Computed values

According to B3LYP-D4/C-PCM, Si–O bond cleavage in Si(OSiH₃)F₂-OSiH₃ (a cluster model of SiO₂) by HF₂⁻ in aqueous solution (2 additional explicit H₂O, etchant at 1 mol L⁻¹, associative reaction path) (remark: this method missed its lab check) has a free-energy increase ΔG at 25 °C between the two states identified by ωB97M-V as setting the barrier of 49.5 kJ/mol. At the B3LYP-D4/C-PCM level, Si–N bond cleavage in SiF₃-NHSiH₃ (silicon nitride cluster model) via acid hydrolysis with aqueous H₃O⁺ (2 additional explicit H₂O, etchant at 1 mol L⁻¹, associative reaction path) (remark: this method missed its lab check; ωB97M-V's Si-N barriers are far below those from measured etch rates) shows a free-energy increase ΔG at 25 °C between the two states identified by ωB97M-V as setting the barrier of 49.3 kJ/mol. According to B3LYP-D4/C-PCM, aqueous Si-O scission with the H₃PO₄/H₃O⁺ pair as the etchant (SiF₃-OSiH₃ cluster for SiO₂) (3 more waters included explicitly, 1 mol dm⁻³ etchant with its components already associated, proceeds associatively) (remark: this method missed its lab check; rough, as its top isn't a saddle) has a free-energy increase ΔG at 25 °C between the two states identified by ωB97M-V as setting the barrier of 51.6 kJ/mol. At the B3LYP-D4/C-PCM level, the aqueous oxidation of the Si-H bond of Si(CH3)3-H (a cluster model of hydrogen-rich SiC or SiCO) by HO2⁻ (stepwise oxidative pathway, 1 M etchant, 3 added explicit waters) (remark: this method missed its lab check) shows a free-energy increase ΔG at 25 °C between the two states identified by ωB97M-V as setting the barrier of 109.8 kJ/mol. According to B3LYP-D4/C-PCM, neutral W–O bond hydrolysis in WO₂(OH)–OWO₂OH (WO₃ cluster model) in water (model with 3 extra explicit waters, bond hydrolysis in pure water) (remark: this method missed its lab check; the metal has fewer neighbors than in many solids, so may react far more easily than its film; the metal may hold too few waters; ωB97M-V's barriers on metals are below measured ones; forms with a further bridge, which can be much lower, were left out) has a free-energy increase ΔG at 25 °C between the two states identified by ωB97M-V as setting the barrier of 27.6 kJ/mol. At the B3LYP-D4/C-PCM level, the Si-O bond of Si(OH)₃-OB(OH)₂ (model cluster of borosilicate glass) cleaved in water by HF with added HCl (3 more waters included explicitly, 1 mol dm⁻³ etchant with its components already associated, proceeds associatively) (remark: this method missed its lab check) shows a free-energy increase ΔG at 25 °C between the two states identified by ωB97M-V as setting the barrier of 53.4 kJ/mol. At the B3LYP-D4/C-PCM level, the aqueous oxidation of the Ge-Ge bond of GeH3-GeH3 (a cluster model of germanium) by H2O2 with F⁻ (+3 explicit H2O, [preassociated etchant] = 1 M, one-step oxidation) (remark: this method missed its lab check; ωB97M-V's barriers for Ge and SiGe are far above those from measured etch rates) shows a free-energy increase ΔG at 25 °C between the two states identified by ωB97M-V as setting the barrier of 151.5 kJ/mol. At the B3LYP-D4/C-PCM level, the aqueous reaction in which H₂SO₅ oxidizes SiH₃-H at its Si–H bond (+3 explicit H2O, [preassociated etchant] = 1 M, one-step oxidation) (remark: this method missed its lab check; B3LYP-D4 and ωB97M-V disagree, so the saddle may be misplaced) shows a free-energy increase ΔG at 25 °C between the two states identified by ωB97M-V as setting the barrier of 112.4 kJ/mol.